Calculations on Zn substituting for Mg in MgSeO4 (Pnma) (1 in 8) with r2SCAN+D3(BJ)-ATM yield a computed maximum gap around the Fermi energy of 4.116 eV and a computed energy gap between occupied and unoccupied states of 4.116 eV. Calculations on substitutional Na on the Zr site (site 1 of 2) in monoclinic Hf2Zr2NbN5 (C2, #5) (substitution level 1/6) with PET-OMat-S (machine-learned potential) yield a substitution energy of 1.8 eV. With PET-OMAD-S (machine-learned potential), we obtain for Cd substituting for In in Ni3AuInBi (P3m1) (1 in 6) a substitution energy of 0.2 eV. Calculations on substitutional Ta on the Nb site in tetragonal Nb4NiAs (P4/mcc, #124) (substitution level 1/16) with rMS-RPBEl yield a D(E) averaged from about 0.4 eV below to about 0.4 eV above E_F of 0.836 states/eV per atom. With PET-OMat-S (machine-learned potential), we obtain for orthorhombic ordered Sc0.75In0.25N (Pmmn, #59) a V/N of 12 Å³/atom. With rVV10, we obtain for monoclinic SnBiSbTe4 (P2/m, #10) a Hill-averaged shear modulus G_H of 21.13 GPa, an E_Hill of 52.76 GPa and a Poisson's ratio (Voigt–Reuss–Hill average) of 0.248. With r2SCAN meta-GGA, we obtain for a tetragonal LaCo2P2(100) slab (P4/nmm, #129) (4.0 Å thick layer) (remark: doubtful) a total magnetic moment per atom of 0.1 μB/atom. Calculations on a monoclinic K2MoO2S2(001) slab (C2/c, #15) (12.3 Å thick layer) with HSEsol+SOC yield a conduction band minimum below the vacuum level of 3.2 eV. Calculations on a hexagonal Zr6CuTe2(10-10) slab (P-62m, #189) (6.6 Å thick layer) with r2SCAN+SOC yield a work function of 3.6 eV. With r2SCAN meta-GGA, we obtain for substitutional F on the O site (site 3 of 8) in monoclinic NbTi3O8 (Cm, #8) (substitution level 1/24) a lattice constant a of 10.28 angstrom, a b lattice parameter of 3.861 angstrom, a unit cell dimension c of 7.762 angstrom, a doped-site bond distance d_avg, averaged over the 3 nearest neighbours of 2.105 angstrom and a relative change in mean atomic volume of 0.790 %. Calculations on Ti substituting for Ta in TaNi9Sb2 (P4/mmm) (1 in 4) with r2SCAN+SOC (remark: doubtful: it includes the strain energy of another functional's geometry) yield a substitution energy of -0.6 eV. Calculations on a monoclinic Sr3Ir2Ga4(010) slab (C2/m, #12) (4.5 Å thick layer) with r2SCAN meta-GGA yield a surface energy of 0.9 J m-2. Calculations on monoclinic TiCl2 (C2/m, #12) with HSE06+D3 yield an average interlayer distance d of 6.394 angstrom. With PET-MAD-S 1.6+D3(BJ) (machine-learned potential), we obtain for tetragonal CuAgZnSiS4 (I-4, #82) an excess enthalpy over a mechanical mixture of I-4 Cu2ZnSiS4 and I-4 Ag2ZnSiS4 of -1.754 meV atom⁻¹. Calculations on substitutional B on the Se site in a sheet of Pd2Te2SeS (substitution level 1/4) with r2SCAN meta-GGA (remark: doubtful) yield a work function of 6.3 eV. With vdW-DF2, we obtain for a tetragonal La2AsTe(110) slab (P4/mmm, #123) (6.3 Å thick layer) a D(E) averaged from about 0.2 eV below to about 0.2 eV above E_F of 0.596 states/eV per atom. With r2SCAN meta-GGA, we obtain for a tetragonal HfFeGe(001) slab (I4/mmm, #139) (6.6 Å thick layer) a mean nearest-neighbour (NN) spacing of 2.643 angstrom, a slab thickness between the outermost nuclei of 4.159 angstrom and a closest atom–atom distance of 2.638 angstrom. With r2SCAN+SOC, we obtain for substitutional Pb on the Al site in rhombohedral Sr2PdZnAl6 (R-3, #148) (substitution level 1/24) (remark: doubtful: it includes the strain energy of another functional's geometry) a substitution energy of 0.9 eV. With SCAN, we obtain for an orthorhombic HgZn2Te3(010) slab (Imm2, #44) (19.7 Å thick layer) an ionization potential (IP) of 5.1 eV. With PET-MAD-S 1.6+D3(BJ) (machine-learned potential), we obtain for the neutral Se vacancy (site 3 of 3) in monoclinic SnGeSSe3 (C2/m, #12) (pure-element reservoirs, 24-atom supercell) an E_form of 0.9 eV. Calculations on Sb substituting for Se (3-fold site) in Se2Cl (C2/m) (1 in 24) with HSE06+D3(BJ) yield a computed maximum gap around the Fermi energy of 1.015 eV and a computed energy gap between occupied and unoccupied states of 0.000 eV. With r2SCAN+rVV10, we obtain for tetragonal MgSc3In2 (P4/mmm, #123) a V/N of 22 Å³/atom. With DFT-LDA, we obtain for substitutional vanadium on the Ta site in cubic TaCoSi (F-43m, #216) (substitution level 1/8) a computed maximum gap around the Fermi energy of 0.983 eV and a computed energy gap between occupied and unoccupied states of 0.983 eV. Calculations on a (100) thin film of MoFePtNi (thickness ~7 Å, Cr replacing the outermost Fe atoms) with optPBE-vdW yield a total magnetic moment per atom of 0.5 μB/atom. Calculations on a tetragonal BaLaAu4(100) slab (I-4m2, #119) (6.3 Å thick layer) with r2SCAN meta-GGA yield a work function of 3.3 eV. Calculations on tetragonal TaMo4 (I4/mmm, #139) with HSE06 hybrid DFT yield a D(E) averaged from about 0.4 eV below to about 0.4 eV above E_F of 0.346 states/eV per atom. Calculations on a tetragonal Li2O(001) slab (P42/mnm, #136) (4.6 Å thick layer) with r2SCAN+D4 yield a conduction band minimum below the vacuum level of 1.8 eV. Calculations on MnSeO4 (Cmcm) with DFT-LDA yield a total magnetic moment per atom of 0.8 μB/atom. With DFT (PBEsol), we obtain for the (010) surface of Ge3SSeTe (Cm) (5.9 Å film) a surface energy of 0.4 J m-2. Calculations on substitutional Pt on the Al site (site 2 of 2) in rhombohedral Al4Zr2C5 (R-3m, #166) (dopant: Pt, 6.25%) with r2SCAN meta-GGA yield a lattice constant a of 3.348 angstrom, a unit cell dimension c of 41.00 angstrom, a doped-site bond distance d_avg, averaged over the 4 nearest neighbours of 2.121 angstrom and a relative change in mean atomic volume of 0.331 %. Calculations on a sheet of InGa5Se5S (Cm) (2 layers) with HISS (remark: doubtful) yield a conduction band minimum below the vacuum level of 3.5 eV. With r2SCAN meta-GGA, we obtain for substitutional S on the O site (6-fold site) in orthorhombic BaPbTa2O6 (Cmmm, #65) (substitution level 1/18) a substitution energy of 4.0 eV.